Calculated properties

Within r2SCAN, orthorhombic NaGeO5P (space group No. 33) is found to have a net magnetization of 0.00 μB per atom.

cubic Gd-Pt-Ga compound Gd4PtGa12 (space group No. 229) was studied in r2SCAN, where its net magnetization equals 0.00 μB per atom.

monoclinic K2Tl3I7 (potassium thallium iodide) (space group No. 10) was studied in r²SCAN+rVV10, where its net magnetization equals 0.00 μB per atom.

L12 PbPt3 (space group No. 221) was studied in PBE, where its net magnetization equals 0.00 μB per atom.

Within PBE, LiBe2BO4 (space group Pc) is found to have a net magnetization of 0.00 μB per atom.

orthorhombic CsAgCd2F6 (cesium silver cadmium fluoride) (space group No. 26) was studied in r²SCAN+rVV10, where its net magnetization equals 0.00 μB per atom.

cubic Cs3YF6 (cesium yttrium fluoride) (space group No. 225) was studied in r2SCAN, where its net magnetization equals 0.00 μB per atom.

Within PBE, cubic GeO2 (space group No. 199) is found to have a net magnetization of 0.00 μB per atom.